lead chloride (PbCl2), free-standing 2D crystal by LAK => ionization potential 7.6 eV